Computed values

With ωB97M-V//ωB97X-D3(BJ), we obtain for the gas-phase protolysis Ru(dmpd)2 + N2H4 → Ru(NH2NH)(dmpd) + Hdmpd (Hdmpd: 2,4-dimethyl-1,3-pentadiene, dmpd: 2,4-dimethylpentadienyl) (remark: this method missed its lab check on transition metals' reaction enthalpies) a reaction enthalpy ΔH_r (298 K) of 119.2 kJ mol⁻¹, a Gibbs free energy of reaction at 100 °C and 1 bar of 93.6 kJ mol⁻¹, a Gibbs free energy of reaction at 200 °C and 1 bar of 87.2 kJ mol⁻¹, a Gibbs free energy of reaction at 300 °C and 1 bar of 80.9 kJ mol⁻¹ and a Gibbs free energy of reaction at 400 °C and 1 bar of 74.7 kJ mol⁻¹. Calculations on C on Si's site with added H near the interface of SiO2 on Si(001) (model 3) (3.6 Å into the Si from interface 1) with HISS (remark: one site in one model; the same calculation in HSE06 missed its lab check) yield a defect level (+1/0) above E_V of silicon of 0.06 eV and a defect level (0/-1) above E_V of silicon of 1.17 eV. With HISS, we obtain for the near-interface Pt_Si centre in HfO2/SiO2/Si0.75Ge0.25(001) with Si0.75Ge0.25 strained to Si (3.1 Å into the Si0.75Ge0.25 from interface 1, the upper (001) face of Si0.75Ge0.25 against SiO2) (remark: one site in one model; one charge is only metastable) a thermodynamic charge-state transition energy (-1/-2) from the valence band top of Si0.75Ge0.25 of 1.18 eV. Calculations on an ordered monolayer of the carboxylic acid C11H5F17O2 (R-COOH → RCOO* + ½ H2, R = 1H,1H,2H,2H-perfluorodecyl) on unmodified ZrN (100) surface (3.18 molecules per nm², 2 per cell) with rev-vdW-DF2 (remark: not checked against measurements) yield an average reaction energy per adsorbate (uncoated surface and gas as reference, negative = favourable) of -3.50 eV, a SAM formation energy per area vs the unfunctionalized surface and gas-phase precursor (favorable when negative) of -11.1 eV/nm² and a work function of the bare surface of 2.73 eV.